Simulation summary

Q: What does PBEsol give for orthorhombic NiPSc (Pnma) (r²SCAN geometry, b < a < c setting) (remark: its Fermi surface is small, so slight doping could change this greatly)?
A: The ballistic conductance per area (across the (001) plane) is 0.0314 ×10¹⁵ S/m², the ballistic conductance per area (across the (100) plane) is 0.0261 ×10¹⁵ S/m², the ballistic conductance per area (across the (010) plane) is 0.0480 ×10¹⁵ S/m², the ballistic conductance per area (across the (110) plane) is 0.0440 ×10¹⁵ S/m², the ballistic conductance per area (across the (101) plane) is 0.0302 ×10¹⁵ S/m² and the ballistic conductance per area (across the (011) plane) is 0.0449 ×10¹⁵ S/m².

Task: estimate the LAK result for tetragonal B$_2$Ir$_5$Mg$_2$Si (P4/mbm) (geometry optimized at the r²SCAN level).
Answer: ballistic conductance per area (across the (001) plane) 0.374 ×10¹⁵ S/m², ballistic conductance per area (across the (100) plane) 0.221 ×10¹⁵ S/m², ballistic conductance per area (across the (110) plane) 0.213 ×10¹⁵ S/m², ballistic conductance per area (across the (101) plane) 0.365 ×10¹⁵ S/m² and ballistic conductance per area (across the (111) plane) 0.357 ×10¹⁵ S/m²

Q: What does LAK give for orthorhombic Au$_3$In$_3$Sr (Pmmn) (relaxed using the r2SCAN functional, a the shortest axis and c the longest)?
A: The ballistic conductance per area (across the (111) plane) is 0.442 ×10¹⁵ S/m².

Q: What does HSE06 give for Fe3Al2Si4 (Cmcm) (r2SCAN structure, axes a < c < b)?
A: The ballistic conductance per area (across the (001) plane) is 0.0851 ×10¹⁵ S/m², the ballistic conductance per area (across the (100) plane) is 0.541 ×10¹⁵ S/m², the ballistic conductance per area (across the (010) plane) is 0.0845 ×10¹⁵ S/m², the ballistic conductance per area (across the (110) plane) is 0.519 ×10¹⁵ S/m², the ballistic conductance per area (across the (101) plane) is 0.510 ×10¹⁵ S/m² and the ballistic conductance per area (across the (011) plane) is 0.0834 ×10¹⁵ S/m².

Task: estimate the r2SCAN result for tetragonal As$_2$CaNi$_2$ (I4/mmm) (geometry optimized at the r²SCAN level).
Answer: ballistic conductance per area (across the (001) plane) 0.707 ×10¹⁵ S/m², ballistic conductance per area (across the (100) plane) 0.547 ×10¹⁵ S/m², ballistic conductance per area (across the (110) plane) 0.544 ×10¹⁵ S/m², ballistic conductance per area (across the (101) plane) 0.581 ×10¹⁵ S/m² and ballistic conductance per area (across the (111) plane) 0.564 ×10¹⁵ S/m²

Q: What does r²SCAN + spin-orbit coupling give for CaNi2Ge2 (I4/mmm) (remark: not checked against measurements)?
A: The ballistic conductance per area (across the (001) plane) is 0.628 ×10¹⁵ S/m², the ballistic conductance per area (across the (100) plane) is 0.794 ×10¹⁵ S/m², the ballistic conductance per area (across the (110) plane) is 0.771 ×10¹⁵ S/m², the ballistic conductance per area (across the (101) plane) is 0.797 ×10¹⁵ S/m², the ballistic conductance per area (across the (111) plane) is 0.782 ×10¹⁵ S/m² and the ballistic conductance per area (mean over all planes) is 0.762 ×10¹⁵ S/m².

Q: What does LAK give for hexagonal AuGaMg (P$\bar{6}$2m) (geometry optimized at the r²SCAN level)?
A: The ballistic conductance per area (across the (0001) plane) is 0.547 ×10¹⁵ S/m², the ballistic conductance per area (across the (10-10) plane) is 0.477 ×10¹⁵ S/m², the ballistic conductance per area (across the (11-20) plane) is 0.479 ×10¹⁵ S/m² and the ballistic conductance per area (across the (10-11) plane) is 0.569 ×10¹⁵ S/m².

Task: estimate the r2SCAN result for cubic AlAu$_2$Ti (Fm$\bar{3}$m) (remark: not checked against measurements; the lattice has imaginary phonons at 295 K in one or more functionals).
Answer: ballistic conductance per area (across the (001) plane) 0.536 ×10¹⁵ S/m², ballistic conductance per area (across the (110) plane) 0.554 ×10¹⁵ S/m², ballistic conductance per area (across the (111) plane) 0.590 ×10¹⁵ S/m² and ballistic conductance per area (mean over all planes) 0.561 ×10¹⁵ S/m²